Compound; Space group; observed; Theory; Formation energy [eV atom⁻¹]
Ta3Ni2Te4; P2/m; -; r2SCAN+rVV10; -0.30
nevskite (bismuth monoselenide); P-3m1, no. 164; formation enthalpy -44 kJ/mol, or -0.228 eV/atom (298.15 K, solution calorimetry); r2SCAN+rVV10; -0.36
Hg2SnF6; R-3; -; r2SCAN meta-GGA; -2.06
(SBr2)(POBr3); P1, no. 1; -; r2SCAN+D4; -0.50
Fe3O4 (iron(II,III) oxide); Pm, no. 6; Fe3O4 (magnetite, α, Fd-3m): formation enthalpy -1.6559 eV/atom (298 K); r2SCAN+U; -1.59
MgTiBeB6; P6mm; -; DFT (PBE); -0.31
NaCrSnO4; Pm, no. 6; -; r2SCAN meta-GGA; -2.04
TlFeBr3; Imma, no. 74; -; r2SCAN+U+rVV10; -0.85
Y3PdAg2Al3; P-62m, no. 189; -; r2SCAN meta-GGA; -0.61
YCu2; P6/mmm, no. 191; -; DFT (PBE); -0.27
alpha-cesium fluorosulfite; Pnma, no. 62; -; r2SCAN meta-GGA; -1.92
CsRb2Bi; P6_3mc, no. 186; -; r2SCAN+rVV10; -0.49